DFT results

Calculations on InScLa2N4 (P4/mmm, no. 123) with r2SCAN yield a heat of formation of -1.08 eV per atom. With r2SCAN, we obtain for Ba2RuZnO6 (Fm-3m) (remark: not the ground state) a heat of formation of -2.07 eV per atom. With LDA, we obtain for Hg3Zn2Te5 (I-4m2, no. 119) a heat of formation of -0.23 eV per atom. Calculations on NaRbZnS2 (P3m1) with PET-OMat-S (machine-learned potential) yield a heat of formation of -0.85 eV per atom.